Calculated properties

Compound & Space group & Method & Calculated minimum direct band gap [eV] \\
\hline
Bi2Si2O7 & C2/m & HSE06 hybrid DFT & 3.54 \\